formula  symmetry  theory  remark  result
Pd₂CdAl  P4/mmm, no. 123  r2SCAN  -  B_0 141 GPa
Fe₃Co₄Ge(1 1 2)  P4/mmm, no. 123  RPBE  on (112), next to Co and Fe  RPBE energy barrier for N₂ dissociation from the molecularly adsorbed state 1.53 eV; RPBE activation energy for N₂ dissociation from the gas phase 1.43 eV; RPBE energy of N₂ fragments coadsorbed on neighboring sites -0.38 eV; DFT-RPBE transition state energy for dissociative chemisorption of N₂ 1.425 eV
Sc₂Mn₃Co(1 1 2)  Cmcm, no. 63  r2SCAN  -  surface energy σ 1.79 J/m^2
CaZrGe₂O₇  C2/c, no. 15  r2SCAN  -  calculated density 4.33 g/cm³; formation energy with respect to competing phases 25 meV atom⁻¹; atomisation energy per atom 5.88 eV atom⁻¹